Task: estimate the r²SCAN0 result for SrMgCuF8 (Cm) (remark: doubtful: it includes the strain energy of another functional's geometry).
Answer: alloy formation enthalpy from the C2/m parent compounds Mg₂CuF₈ and Sr₂CuF₈ 21.42 meV atom⁻¹